Simulation summary

According to r²SCAN, Al4Ni2PtIr (space group I4mm, #107) (+1.5% uniaxial strain along [110]) has a mean transverse strain of -0.659 %.